Te substituting for O (Te_O) in monoclinic hafnium(IV) oxide (P2₁/c) (4-fold Hf-coordinated O site, mean distance 2.20 Å, total magnetic moment 1 μB for q = +5 and 0 μB for q = +4, metastable configuration for q = +5) was studied in HISS (remark: it has rearranged away from the named sites; one charge is never the lowest (negative U); an unsure charge correction), where its generalised configuration coordinate offset ΔQ between the +5 and +4 charge states equals 3.68 amu^½ Å and its peak atomic displacement for the +5/+4 charge-state pair equals 0.21 Å.